Computed values

ClI2La in Cmcm, No. 63 by r²SCAN+rVV10 → density 4.14 g/cm³, energy above competing phases 38 meV/atom, cohesive energy 4.22 eV/atom
AsN12Sc4Y7 in P3m1, No. 156 by r²SCANh → density 5.37 g/cm³, energy above competing phases 133 meV/atom
Cu2HgSnTe4 in I-42m, No. 121 by DFT (r2SCAN) → density 6.56 g/cm³, energy above competing phases 0 meV/atom, cohesive energy 2.76 eV/atom, states at Fermi level 0.03 per eV per atom [expt.: density 6.66 g/cm³ (tetragonal, directly measured density)]
GaO14P2Sb3 in R-3m, No. 166 by r²SCAN+rVV10 → density 4.80 g/cm³, energy above competing phases 86 meV/atom, cohesive energy 4.79 eV/atom